We ran RPBE at r2SCAN's lattice on the H interstitial (H_{i}) in 3C-SiC (3C polytype, charge +1, Cs symmetry) and found that its hydrogen–carbon bond distance in the defect center is 1.124 Å.